1. hexagonal SiC (silicon carbide) (space group P6_3): a calculation of effective masses (r²SCAN on HSE06's structure, without spin-orbit coupling) vertical energy spacing from the valence band edge to the next band below 0.08 eV
2. triclinic MgBe7Si8N16 (space group P1): a calculation of effective masses (r²SCAN on HSE06's structure, without spin-orbit coupling) vertical energy spacing from the valence band edge to the next band below 0.13 eV
3. orthorhombic LiSi3CN3 (space group Cmc2_1): a calculation of effective masses (r²SCAN on HSE06's structure, without spin-orbit coupling) vertical energy spacing from the valence band edge to the next band below 0.07 eV
4. rhombohedral LuYCu2O4 (space group R-3m): r2SCAN vertical energy spacing from the valence band edge to the next band below 0.02 eV
5. triclinic AgGaSi3H2Br3 (space group P-1): r2SCAN vertical energy spacing from the valence band edge to the next band below 0.02 eV, minimum VB1–VB2 splitting over states near the VBM 0.01 eV, splitting between the spin-up and spin-down valence band maxima 0.00 eV
6. triclinic ordered Na0.875Li0.125PtAsS2 (space group P1): r2SCAN vertical energy spacing from the valence band edge to the next band below 0.01 eV